Relaxed structures from a DFT study of a Ga vacancy near the interface of pseudomorphic Al0.5Ga0.5N on GaN(0001)

They can include metastable forms and reference structures, such as a clean host or a free molecule. Learned potentials proposed many of the starting structures, and made any amorphous part.

A periodic cell (Al80Ga239N320, charge +3), relaxed in HSE06:
639
Lattice="12.7344 11.0283 0 -12.7344 11.0283 0 0 0 25.6158" pbc="T T T"
N -4.792 4.602 0.676
N -1.613 4.614 0.716
N 1.6 4.603 0.685
N 4.765 4.591 0.74
N 6.357 7.348 0.684
N -6.379 7.359 0.682
N -3.193 7.364 0.722
N -0.007 7.356 0.679
N 3.185 7.358 0.727
N -11.143 10.104 0.725
N -7.974 10.116 0.702
N -4.781 10.119 0.727
N -1.599 10.115 0.679
N 1.589 10.115 0.723
N 4.768 10.112 0.679
N 7.953 10.111 0.726
N 11.136 10.094 0.686
N -9.548 12.871 0.68
N -6.378 12.867 0.74
N -3.193 12.871 0.684
N -0.005 12.874 0.725
N 3.172 12.872 0.679
N 6.354 12.875 0.722
N 9.52 12.874 0.672
N -4.786 15.621 0.685
N -1.595 15.632 0.729
N 1.583 15.632 0.683
N 4.766 15.635 0.726
N -3.188 18.378 0.729
N -0.005 18.393 0.696
N 3.178 18.395 0.74
N -0.012 1.846 0.783
Ga -3.212 3.686 1.311
Ga -0.007 3.74 1.271
Ga 3.179 3.666 1.343
Ga -4.791 6.441 1.321
Ga 4.775 6.434 1.345
Ga -1.6 6.461 1.331
Ga 1.586 6.451 1.321
Ga -6.373 9.192 1.329
Ga -3.185 9.206 1.337
Ga -0.01 9.199 1.323
Ga 3.183 9.201 1.337
Ga 6.35 9.185 1.325
Ga 9.537 9.182 1.336
Ga -11.106 11.932 1.272
Ga 4.755 11.949 1.323
Ga 7.932 11.949 1.332
Ga 11.078 11.924 1.256
Ga -4.774 11.956 1.347
Ga -1.602 11.952 1.328
Ga 1.588 11.956 1.34
Ga -6.366 14.707 1.349
Ga -3.191 14.706 1.331
Ga 0 14.712 1.343
Ga 3.169 14.707 1.328
Ga 6.356 14.715 1.336
Ga -4.788 17.455 1.327
Ga -1.589 17.467 1.346
Ga 1.583 17.462 1.335
Ga 4.773 17.471 1.345
Ga 0.002 20.219 1.343
Ga -9.551 9.196 1.365
Ga -7.967 11.948 1.351
N 3.158 3.632 3.341
N -3.201 3.681 3.285
N -0.018 3.712 3.292
N -4.785 6.439 3.289
N -1.599 6.445 3.297
N 1.584 6.431 3.293
N 4.765 6.414 3.31
N -9.578 9.228 3.349
N -6.373 9.196 3.294
N -3.186 9.201 3.298
N -0.006 9.193 3.291
N 3.18 9.191 3.299
N 6.356 9.181 3.294
N 9.546 9.194 3.303
N 4.76 11.948 3.289
N 7.941 11.948 3.298
N 11.096 11.942 3.283
N -11.16 11.959 3.278
N -8.005 11.955 3.342
N -4.79 11.957 3.309
N -1.602 11.954 3.293
N 1.585 11.953 3.3
N -6.378 14.702 3.311
N -3.188 14.713 3.297
N -0.002 14.715 3.303
N 3.172 14.712 3.293
N 6.355 14.715 3.298
N -4.783 17.458 3.295
N -1.581 17.483 3.311
N 1.586 17.477 3.303
N 4.764 17.481 3.308
N 0.022 20.26 3.341
Ga -0.034 1.853 3.432
Ga -4.799 4.609 3.922
Ga -1.63 4.619 3.896
Ga 1.595 4.608 3.908
Ga 4.764 4.576 3.937
Ga 6.359 7.342 3.928
Ga -6.373 7.36 3.929
Ga -3.199 7.368 3.915
Ga -0.005 7.365 3.92
Ga 3.184 7.357 3.917
Ga -7.948 10.106 3.945
Ga -4.777 10.117 3.927
Ga -1.594 10.12 3.926
Ga 1.587 10.116 3.922
Ga 4.768 10.113 3.924
Ga 7.941 10.104 3.917
Ga 11.131 10.099 3.908
Ga -6.383 12.867 3.938
Ga -3.189 12.875 3.931
Ga -0.008 12.874 3.925
Ga 3.171 12.874 3.926
Ga 6.34 12.875 3.914
Ga 9.508 12.883 3.899
Ga -4.781 15.621 3.931
Ga -1.593 15.633 3.928
Ga 1.586 15.633 3.932
Ga 4.758 15.636 3.924
Ga -3.191 18.372 3.918
Ga 0.009 18.399 3.941
Ga 3.172 18.396 3.937
Ga -11.14 10.177 3.98
Ga -9.607 12.829 3.984
N 4.711 4.513 5.902
N -4.782 4.595 5.884
N -1.621 4.594 5.868
N 1.59 4.578 5.874
N -6.365 7.348 5.888
N 0 7.344 5.887
N 3.193 7.348 5.88
N 6.352 7.325 5.89
N -3.198 7.362 5.879
N -7.913 10.085 5.896
N -4.766 10.116 5.887
N -1.587 10.114 5.886
N 1.594 10.109 5.884
N 4.776 10.111 5.885
N 7.956 10.105 5.885
N 11.152 10.116 5.873
N -6.419 12.851 5.899
N -3.194 12.877 5.89
N -0.006 12.877 5.886
N 3.174 12.877 5.886
N 6.345 12.879 5.878
N 9.53 12.884 5.869
N -4.795 15.612 5.891
N 4.762 15.643 5.886
N -1.587 15.653 5.89
N 1.586 15.652 5.892
N -3.185 18.37 5.881
N 3.168 18.437 5.899
N 0.034 18.479 5.904
N -11.036 10.432 6.062
N -9.775 12.612 6.063
Ga -3.218 3.69 6.539
Ga -4.783 6.434 6.526
Ga 4.761 6.394 6.524
Ga -1.62 6.493 6.525
Ga 1.615 6.483 6.526
Ga 9.513 9.142 6.526
Ga -6.328 9.174 6.535
Ga -3.178 9.207 6.525
Ga 0.003 9.204 6.523
Ga 3.186 9.197 6.522
Ga 6.349 9.17 6.521
Ga 4.753 11.95 6.522
Ga 7.882 11.938 6.523
Ga -4.782 11.951 6.527
Ga -1.595 11.956 6.522
Ga 1.584 11.953 6.521
Ga -6.381 14.686 6.534
Ga -3.181 14.716 6.524
Ga -0.001 14.715 6.524
Ga 3.173 14.715 6.524
Ga 6.346 14.718 6.523
Ga -4.783 17.444 6.525
Ga -1.57 17.49 6.526
Ga 1.597 17.485 6.534
Ga 4.769 17.478 6.527
Ga 3.12 3.597 6.563
Ga -0.017 4.035 6.627
Ga -9.488 9.227 6.568
Ga 10.818 11.778 6.627
N -11.002 11.867 6.585
Ga -7.955 11.876 6.567
Ga 0.034 20.313 6.564
N -11.045 11.891 8.14
N -3.182 3.671 8.478
N 0.008 3.67 8.461
N 3.182 3.654 8.486
N -4.765 6.426 8.478
N -1.584 6.418 8.474
N 1.596 6.419 8.472
N 4.774 6.417 8.477
N -9.505 9.17 8.5
N -6.34 9.178 8.486
N -3.17 9.183 8.48
N 0.007 9.182 8.476
N 3.187 9.182 8.477
N 6.371 9.184 8.474
N 9.561 9.194 8.474
N -7.916 11.92 8.498
N -4.761 11.943 8.482
N -1.585 11.946 8.477
N 1.594 11.944 8.479
N 4.778 11.944 8.475
N 7.968 11.945 8.473
N 11.15 11.941 8.458
N -6.363 14.696 8.486
N -3.177 14.709 8.478
N 0.003 14.707 8.481
N 3.186 14.704 8.478
N 6.37 14.7 8.478
N -4.771 17.46 8.477
N -1.581 17.473 8.479
N 1.601 17.466 8.484
N 4.787 17.455 8.482
N 0.017 20.233 8.486
Ga 0.055 1.804 8.99
Ga -4.786 4.598 9.125
Ga -1.619 4.598 9.147
Ga 1.627 4.602 9.145
Ga 4.79 4.587 9.125
Ga -6.355 7.343 9.126
Ga 6.37 7.345 9.116
Ga -3.183 7.352 9.126
Ga 0.006 7.355 9.121
Ga 3.192 7.351 9.123
Ga -11.095 10.077 9.066
Ga -7.915 10.087 9.147
Ga -4.756 10.106 9.127
Ga -1.581 10.111 9.119
Ga 1.596 10.108 9.12
Ga 4.778 10.107 9.117
Ga 7.954 10.101 9.122
Ga 11.152 10.076 9.145
Ga -9.497 12.84 9.063
Ga -6.336 12.862 9.134
Ga -3.169 12.869 9.117
Ga 0.004 12.866 9.119
Ga 3.184 12.866 9.117
Ga 6.359 12.865 9.123
Ga 9.531 12.883 9.143
Ga -4.766 15.621 9.12
Ga -1.586 15.625 9.119
Ga 1.596 15.62 9.119
Ga 4.774 15.617 9.122
Ga -3.181 18.37 9.124
Ga 0.013 18.372 9.122
Ga 3.199 18.357 9.134
N 0.034 1.814 10.959
N -11.13 10.121 11.018
N -9.552 12.847 11.012
N -4.766 4.589 11.071
N -1.585 4.58 11.075
N 1.6 4.589 11.068
N 4.775 4.583 11.072
N -6.356 7.346 11.075
N -3.176 7.342 11.077
N 0.008 7.345 11.067
N 3.184 7.343 11.073
N 6.371 7.348 11.066
N -7.94 10.101 11.083
N -4.767 10.104 11.08
N -1.582 10.107 11.07
N 1.595 10.103 11.074
N 4.782 10.106 11.067
N 7.962 10.104 11.071
N 11.152 10.108 11.068
N -6.362 12.862 11.082
N -3.175 12.867 11.07
N 0.003 12.864 11.075
N 3.191 12.865 11.069
N 6.374 12.86 11.074
N 9.566 12.862 11.069
N -4.769 15.623 11.07
N -1.589 15.626 11.074
N 1.599 15.624 11.071
N 4.779 15.618 11.076
N -3.181 18.38 11.073
N 0.011 18.386 11.068
N 3.188 18.375 11.082
Ga -3.186 3.672 11.73
Ga 0.014 3.654 11.682
Ga 3.191 3.657 11.707
Ga -4.77 6.427 11.726
Ga -1.581 6.432 11.715
Ga 1.595 6.432 11.725
Ga 4.781 6.428 11.709
Ga -9.538 9.188 11.7
Ga -6.351 9.18 11.731
Ga -3.17 9.188 11.712
Ga 0.004 9.188 11.72
Ga 3.189 9.189 11.708
Ga 6.366 9.183 11.719
Ga 9.553 9.186 11.714
Ga -11.128 11.94 11.691
Ga -7.952 11.939 11.711
Ga -4.762 11.945 11.714
Ga -1.587 11.945 11.72
Ga 1.597 11.946 11.707
Ga 4.775 11.942 11.719
Ga 7.962 11.94 11.714
Ga 11.165 11.946 11.694
Ga -6.356 14.702 11.712
Ga -3.179 14.702 11.72
Ga 0.006 14.703 11.708
Ga 3.185 14.699 11.72
Ga 6.371 14.701 11.713
Ga -4.774 17.457 11.72
Ga -1.584 17.462 11.71
Ga 1.596 17.454 11.723
Ga 4.786 17.456 11.716
Ga 0.016 20.217 11.707
N 0.036 3.678 13.63
N -9.52 9.209 13.648
N -11.108 11.963 13.634
N 3.157 3.647 13.665
N -3.208 3.654 13.682
N -4.8 6.411 13.685
N -1.555 6.443 13.659
N 1.565 6.408 13.68
N 4.809 6.446 13.657
N -6.391 9.169 13.688
N -3.147 9.202 13.66
N -0.025 9.167 13.681
N 3.218 9.203 13.657
N 6.342 9.17 13.68
N 9.588 9.209 13.657
N -7.99 11.93 13.671
N -1.618 11.927 13.682
N 4.751 11.927 13.681
N 11.128 11.933 13.655
N -4.74 11.962 13.662
N 1.626 11.962 13.658
N 7.997 11.962 13.657
N -6.333 14.72 13.659
N -3.209 14.686 13.682
N 0.034 14.721 13.658
N 3.157 14.685 13.682
N 6.403 14.719 13.66
N -4.801 17.444 13.681
N 1.565 17.443 13.682
N -1.556 17.481 13.657
N 4.811 17.477 13.662
N -0.019 20.205 13.666
Ga 0.011 1.834 14.281
Al -4.774 4.591 14.272
Ga -1.58 4.589 14.278
Al 1.594 4.585 14.258
Ga 4.781 4.592 14.279
Al -6.364 7.348 14.273
Ga -3.176 7.35 14.286
Al 0.004 7.348 14.27
Al 6.369 7.348 14.268
Ga 3.191 7.351 14.283
Ga -11.134 10.11 14.28
Al -7.957 10.107 14.264
Ga -4.766 10.108 14.286
Al -1.588 10.106 14.269
Ga 1.598 10.109 14.282
Al 4.778 10.106 14.268
Ga 7.965 10.107 14.284
Al 11.15 10.109 14.259
Al -9.548 12.861 14.265
Ga -6.361 12.865 14.281
Al -3.18 12.865 14.269
Ga 0.006 12.866 14.282
Al 3.185 12.863 14.268
Ga 6.373 12.865 14.284
Al 9.558 12.861 14.264
Al -4.772 15.621 14.269
Ga -1.585 15.624 14.282
Al 1.594 15.62 14.269
Ga 4.78 15.622 14.284
Ga -3.177 18.38 14.283
Al 0.004 18.38 14.265
Ga 3.19 18.381 14.281
N 0.033 1.852 16.232
N -4.803 4.573 16.164
N -1.557 4.606 16.232
N 1.56 4.57 16.152
N 4.803 4.608 16.234
N -6.396 7.332 16.165
N -0.03 7.33 16.162
N 6.336 7.331 16.161
N -3.151 7.366 16.239
N 3.213 7.365 16.236
N -11.112 10.128 16.233
N -7.991 10.09 16.158
N -4.744 10.124 16.239
N -1.621 10.089 16.162
N 1.623 10.124 16.236
N 4.745 10.088 16.161
N 7.99 10.124 16.237
N 11.115 10.092 16.153
N -9.584 12.844 16.157
N -3.214 12.848 16.163
N 3.154 12.847 16.161
N 9.525 12.843 16.157
N -6.339 12.881 16.235
N 0.031 12.883 16.236
N 6.4 12.881 16.237
N -4.807 15.604 16.162
N -1.561 15.641 16.237
N 1.561 15.605 16.162
N 4.807 15.639 16.238
N -3.153 18.398 16.236
N -0.03 18.365 16.159
N 3.214 18.399 16.235
Ga -3.189 3.668 16.807
Al 0.009 3.676 16.805
Ga 3.175 3.668 16.808
Ga -4.782 6.426 16.81
Al -1.583 6.433 16.803
Ga 1.585 6.424 16.806
Al 4.782 6.434 16.803
Al -9.543 9.194 16.803
Ga -6.374 9.185 16.808
Al -3.175 9.193 16.805
Ga -0.007 9.184 16.808
Al 3.19 9.192 16.803
Ga 6.359 9.183 16.808
Al 9.56 9.193 16.802
Al -11.134 11.949 16.807
Ga -7.967 11.94 16.808
Ga -1.599 11.942 16.808
Al 1.599 11.95 16.802
Ga 4.767 11.94 16.807
Al 7.967 11.949 16.803
Ga 11.137 11.94 16.809
Al -4.768 11.95 16.804
Al -6.36 14.706 16.802
Ga -3.191 14.699 16.808
Al 0.007 14.707 16.803
Ga 3.175 14.698 16.808
Al 6.374 14.706 16.804
Ga -4.783 17.455 16.808
Al -1.584 17.465 16.803
Ga 1.584 17.456 16.807
Al 4.782 17.464 16.804
Ga -0.007 20.214 16.808
N 0.035 3.694 18.699
N -1.558 6.45 18.698
N 4.809 6.451 18.697
N -9.518 9.212 18.698
N -3.15 9.21 18.698
N 3.218 9.209 18.697
N 9.587 9.211 18.697
N -11.11 11.968 18.701
N -4.742 11.968 18.698
N 1.625 11.967 18.696
N 7.995 11.967 18.697
N -6.334 14.724 18.697
N 0.034 14.725 18.697
N 6.401 14.724 18.698
N -1.557 17.483 18.697
N 4.808 17.483 18.698
N -3.214 3.657 18.767
N 3.151 3.657 18.767
N -4.808 6.416 18.767
N 1.56 6.412 18.765
N -6.4 9.174 18.766
N -0.032 9.171 18.766
N 6.336 9.172 18.766
N -7.992 11.93 18.767
N -1.624 11.93 18.766
N 4.744 11.929 18.765
N 11.113 11.93 18.769
N -3.215 14.687 18.767
N 3.151 14.687 18.766
N -4.806 17.444 18.767
N 1.56 17.445 18.765
N -0.031 20.203 18.768
Ga 0.008 1.843 19.34
Al -4.783 4.593 19.332
Ga -1.583 4.6 19.336
Al 1.586 4.592 19.337
Ga 4.784 4.6 19.334
Al -0.005 7.349 19.332
Al 6.361 7.348 19.334
Al -6.375 7.351 19.334
Ga -3.176 7.358 19.333
Ga 3.192 7.357 19.333
Ga -11.134 10.114 19.338
Al -7.965 10.107 19.335
Ga -4.768 10.115 19.335
Al -1.598 10.107 19.333
Ga 1.6 10.115 19.333
Al 4.769 10.106 19.333
Ga 7.967 10.113 19.333
Al 11.137 10.106 19.337
Al -9.556 12.863 19.338
Ga -6.359 12.872 19.335
Al -3.19 12.864 19.334
Ga 0.008 12.872 19.334
Al 3.177 12.864 19.333
Ga 6.374 12.871 19.333
Al 9.545 12.863 19.335
Al -4.781 15.62 19.335
Ga -1.584 15.629 19.335
Al 1.585 15.621 19.334
Ga 4.782 15.629 19.334
Ga -3.175 18.385 19.334
Al -0.006 18.377 19.334
Ga 3.191 18.386 19.335
N -4.814 4.577 21.227
N 1.554 4.575 21.234
N -6.406 7.336 21.23
N -0.036 7.334 21.227
N 6.33 7.332 21.229
N -7.996 10.091 21.23
N -1.629 10.092 21.227
N 4.738 10.09 21.227
N 11.105 10.092 21.234
N -9.589 12.846 21.236
N -3.222 12.849 21.229
N 3.146 12.849 21.227
N 9.514 12.846 21.233
N -4.814 15.604 21.23
N 1.554 15.607 21.229
N -0.037 18.362 21.23
N 0.027 1.857 21.309
N -1.563 4.614 21.303
N 4.804 4.613 21.299
N -3.156 7.373 21.297
N 3.212 7.37 21.298
N -11.114 10.13 21.305
N -4.749 10.13 21.299
N 1.62 10.129 21.296
N 7.987 10.127 21.297
N -6.34 12.886 21.299
N 0.028 12.887 21.297
N 6.394 12.886 21.296
N -1.564 15.644 21.299
N 4.802 15.645 21.297
N -3.155 18.399 21.299
N 3.21 18.401 21.299
Ga -3.2 3.674 21.855
Al 0.003 3.682 21.868
Ga 3.175 3.673 21.86
Ga -4.789 6.432 21.858
Al -1.59 6.443 21.859
Ga 1.58 6.432 21.859
Al 4.778 6.436 21.864
Al -9.545 9.194 21.865
Ga -6.38 9.188 21.864
Al -3.181 9.198 21.861
Ga -0.012 9.189 21.859
Al 3.186 9.195 21.861
Ga 6.353 9.184 21.859
Al 9.551 9.192 21.863
Ga -7.967 11.941 21.862
Ga -1.604 11.945 21.861
Ga 4.76 11.943 21.858
Al 7.956 11.95 21.859
Ga 11.129 11.942 21.865
Al -11.14 11.952 21.87
Al -4.772 11.954 21.865
Al 1.593 11.953 21.861
Al -6.364 14.708 21.867
Ga -3.195 14.7 21.863
Al 0.002 14.71 21.864
Ga 3.17 14.701 21.86
Al 6.366 14.71 21.86
Ga -4.788 17.456 21.862
Al -1.589 17.465 21.865
Ga 1.58 17.458 21.864
Al 4.777 17.467 21.864
Ga -0.012 20.211 21.86
N -3.227 3.662 23.821
N 0.03 3.699 23.78
N 3.148 3.659 23.826
N -4.816 6.42 23.822
N 1.555 6.418 23.826
N -1.562 6.462 23.759
N 4.806 6.452 23.765
N -9.517 9.214 23.766
N -6.408 9.177 23.83
N -3.154 9.217 23.761
N -0.038 9.175 23.822
N 3.214 9.213 23.76
N 6.328 9.171 23.824
N 9.58 9.211 23.764
N -7.996 11.929 23.828
N -1.631 11.933 23.823
N 4.734 11.93 23.822
N 11.103 11.93 23.844
N -11.115 11.971 23.782
N -4.746 11.973 23.765
N 1.621 11.971 23.76
N 7.983 11.968 23.759
N -6.338 14.725 23.769
N -3.221 14.689 23.826
N 0.031 14.73 23.763
N 3.144 14.69 23.823
N 6.394 14.729 23.76
N -4.814 17.442 23.826
N 1.555 17.449 23.831
N -1.559 17.486 23.766
N 4.803 17.488 23.764
N -0.037 20.2 23.826
Ga -0.003 1.845 24.381
Al -4.792 4.601 24.386
Ga -1.604 4.612 24.365
Al 1.595 4.603 24.386
Ga 4.778 4.6 24.39
Al -6.378 7.356 24.393
Ga -3.188 7.365 24.378
Al -0.007 7.358 24.388
Ga 3.188 7.361 24.382
Al 6.359 7.35 24.394
Ga -11.14 10.102 24.373
Al -7.967 10.112 24.403
Ga -4.775 10.119 24.384
Al -1.599 10.114 24.391
Ga 1.593 10.118 24.381
Al 4.766 10.111 24.39
Ga 7.955 10.112 24.379
Al 11.134 10.096 24.387
Al -9.547 12.871 24.385
Ga -6.366 12.87 24.392
Al -3.191 12.869 24.395
Ga 0 12.874 24.383
Al 3.172 12.869 24.391
Ga 6.359 12.874 24.378
Al 9.527 12.871 24.378
Al -4.782 15.622 24.395
Ga -1.59 15.628 24.386
Al 1.583 15.625 24.395
Ga 4.771 15.632 24.383
Ga -3.184 18.38 24.384
Al -0.007 18.38 24.4
Ga 3.185 18.387 24.391
